Simulation summary

Ac3 As1 N1 Sb1 in P2₁/c | r²SCAN+rVV10 | density 7.76 g/cm³ | energy above competing phases 70 meV/atom | cohesive energy 5.21 eV/atom
In₃Zr₉N₁₀ (indium zirconium nitride) in P3̄m1 | r2SCAN | volume 14.1 Å³/atom
Cu2Nb3O10 in P21/c | r2SCAN | bulk modulus 178 GPa
Mn-Fe-Pt compound Mn₂FePt₅ in P4/mmm, (112) surface | RPBE | adsorption energy of O by RPBE 0.23 eV
Se1 Si4 Zr3 in Pmmn | r2SCAN | magnetic moment 0.00 μB/atom
GaAlS₃ (gallium aluminum sulfide) in Cmc2₁ | HSE06 | calculated band gap 3.50 eV
Ag2 Ba1 Ge1 S4 in I4̄2m | a search for surface states (r²SCAN) (remark: may differ on a face or cut of like energy) | calculated part of the gap that surface states fill 0.00 eV | calculated reach of filled surface states into the gap 0.00 eV | calculated reach of empty surface states into the gap 0.00 eV
Ba7Ta6O21 in P63mc | r2SCAN | magnetic moment 0.00 μB/atom
In12 Mg2 P1 Sn10 Te23(010) surface in Imm2 | r2SCAN (remark: on the In6Sn6PTe11 side of (010), O next to Sn, H to P) | barrier to splitting adsorbed H2O in r2SCAN 0.77 eV | barrier to splitting gaseous H2O in r2SCAN 0.41 eV | energy of H2O's fragments side by side in r2SCAN 0.08 eV | transition-state energy for splitting H2O in r2SCAN 0.41 eV
Ru-Zn compound RuZn in P4/nmm | LDA | shear modulus 93 GPa | Young's modulus 242 GPa
Pt2Si in I4/mmm, (112) surface | r²SCAN+rVV10 | surface energy 1.84 J/m2
ScSe₂ (scandium selenide) in C2/m | r2SCAN | magnetic moment 0.00 μB/atom
nickel perrhenate in P3̄m1 | r²SCAN+U | bulk modulus 23 GPa
ThSc3Zr6Pt7Au3Pb7Sn3 in R3m | r²SCAN+rVV10 | calculated band gap 0.50 eV
Nb₂Fe₃Co₉P₇ (niobium iron cobalt phosphide) in P6̄, double counting: fixed, kelvin: 600 | r²SCAN+DMFT at 600 K with a fixed double counting | magnetic ions' share of the states at the poorer edge of the gap by DMFT, taken as 0 if there is no gap or a wide band sets it 0.00 %
RbMn₇Ge₂ (rubidium manganese germanide) in Cmcm | r2SCAN | largest atomic moment 3.84 μB | magnetisation 0.20 T | size of the spin polarisation at Fermi level 6 %
VFeB6 in Cm | a learned potential, on a structure that the potential relaxed and DFT didn't | volume by a learned potential, on a structure that it relaxed and DFT didn't 7.47 Å³ per atom | formation energy by a learned potential, on a structure that it relaxed and DFT didn't -0.227 eV per atom | energy above rivals by a learned potential, on a structure that it relaxed and DFT didn't 120 meV per atom
InMo6Se2S6 in R-3 | r2SCAN | magnetic moment 0.00 μB/atom
S1 Ta1 Te1(0001) surface in P3̄m1 | optB86b-vdW | surface energy 0.18 J/m2
Pt-Au compound PtAu₂ in P3̄m1 | r²SCAN+rVV10 | magnetic moment 0.00 μB/atom
YGe (yttrium germanide) in I4₁/amd | r2SCAN | formation energy -0.95 eV/atom
Ac1 Cl1 S1 in Pbca | r²SCAN+rVV10 | shear modulus 19 GPa | Young's modulus 49 GPa
Br1 Cu1 O4 Te2 in Pca2₁ | r²SCAN+rVV10 | formation energy -0.90 eV/atom
calcium metagermanate perovskite in Pnma | HSE06 | calculated least direct gap 3.94 eV